Computed values

When the (11-22) surface of Nb5CuSn3 (P63/mcm) is calculated with r2SCAN+rVV10, the work function is 4.34 eV.